formula	space group	theory	formation energy from the elements [eV/atom]	experiment
triclinic Cr₇Se₉Cl₃	P1	r2SCAN meta-GGA	-0.95	-
rhombohedral copper(I) hexafluoroantimonate	R-3	r2SCAN meta-GGA	-2.18	-
monoclinic sodium copper iron oxide Na₂CuFe₂O₆	C2	r2SCAN+U	-1.42	-
hexagonal magnesium hydroxychloride	P6₃mc	r2SCAN+rVV10	-2.06	Mg(OH)Cl (phase not stated): formation enthalpy -191.3 kcal/mol, or -2.074 eV/atom (298 K)